Simulation summary

Compound; Symmetry; Case; Functional; Result
Cu4Ag3Rh; I4/mmm; -; MACE-MPA-0 (machine-learned potential); "c44 72.53 GPa; Poisson's ratio (Voigt–Reuss–Hill average) 0.363; polycrystalline longitudinal sound velocity 4.102 km/s; transverse acoustic velocity v_T in polycrystalline form 1.901 km/s; elastic Debye temperature θ_D 260.9 K"
PdAu6Sn; I4/mmm; on the lattice of PdAu6Ga; PET-OMat-S (machine-learned potential); "c44 25.89 GPa; Poisson's ratio (Voigt–Reuss–Hill average) 0.445; polycrystalline longitudinal sound velocity 3.317 km/s; transverse acoustic velocity v_T in polycrystalline form 1.046 km/s; elastic Debye temperature θ_D 136.9 K"
Mo3Si5C8; P3m1; -; MACE-MPA-0 (machine-learned potential); "c44 75.92 GPa; Poisson's ratio (Voigt–Reuss–Hill average) 0.268; polycrystalline longitudinal sound velocity 7.909 km/s; transverse acoustic velocity v_T in polycrystalline form 4.454 km/s; elastic Debye temperature θ_D 656.6 K"
IrSi2; Fm-3m; -; BLYP; "c44 31.85 GPa; Poisson's ratio (Voigt–Reuss–Hill average) 0.421; polycrystalline longitudinal sound velocity 4.635 km/s; transverse acoustic velocity v_T in polycrystalline form 1.708 km/s; elastic Debye temperature θ_D 226.8 K"
MnW2Ti; P4/nmm; -; SevenNet-l3i5 (machine-learned potential); "c44 55.71 GPa; Poisson's ratio (Voigt–Reuss–Hill average) 0.392; polycrystalline longitudinal sound velocity 4.642 km/s; transverse acoustic velocity v_T in polycrystalline form 1.959 km/s; elastic Debye temperature θ_D 268.1 K"
ScAsS; P4/nmm; -; PBEsol; "c44 26.97 GPa; Poisson's ratio (Voigt–Reuss–Hill average) 0.280; polycrystalline longitudinal sound velocity 6.031 km/s; transverse acoustic velocity v_T in polycrystalline form 3.331 km/s; elastic Debye temperature θ_D 424.7 K"
Al5NiCu4; P4/mmm; -; PET-OMat-S (machine-learned potential); "c44 64.36 GPa; Poisson's ratio (Voigt–Reuss–Hill average) 0.395"
Cd3ZnSeTe3; P3m1; -; PET-OMat-S (machine-learned potential); "c44 13.26 GPa; Poisson's ratio (Voigt–Reuss–Hill average) 0.324; polycrystalline longitudinal sound velocity 3.271 km/s; transverse acoustic velocity v_T in polycrystalline form 1.668 km/s; elastic Debye temperature θ_D 173.5 K"